First-principles data

SiF3 adsorbed on Ni-terminated δ-Ni2Si(100) (axes b < a < c)
functional: rev-vdW-DF2
shortest bond from adsorbate Si to surface Ni: 2.21 Å
shortest bond from adsorbate F to surface Ni: 2.15 Å
longest F-Si bond length within the adsorbate: 1.68 Å

SiF2I adsorbed on the Ni/Si-terminated NiSi(111) surface
functional: rev-vdW-DF2
shortest bond from adsorbate Si to surface Ni: 2.18 Å
shortest bond from adsorbate I to surface Si: 2.69 Å
F-Si bond length within the adsorbate: 1.61 Å
Si-I bond length within the adsorbate: 2.73 Å